Task: estimate the DFT (PBEsol) result for the P_As defect (next to 4 In) in In₄Ga₃As₃Sb₄ (P1, No. 1) (1/6 substitution).
Answer: theoretical gap between the highest occupied and lowest unoccupied levels 0.000 eV

Q: What does r2SCAN-L give for the V_N× defect in TiMoCN (P6₃mc, No. 186) (32-atom supercell, referenced to the pure elements) (remark: doubtful: it includes the strain energy of another functional's geometry)?
A: The E_f is 2.3 eV.